Computed values

## Ba2Ag3AuGa4 in P-4m2, #115
DFT-r2SCAN results
formation energy: -0.37 eV/atom